{"compound": "HIrS2", "space_group": "Pmn21", "method": "MACE-MPA-0 (machine-learned potential)", "remark": "doubtful: it includes the strain energy of another functional's geometry", "formation enthalpy [eV atom⁻¹]": -0.27}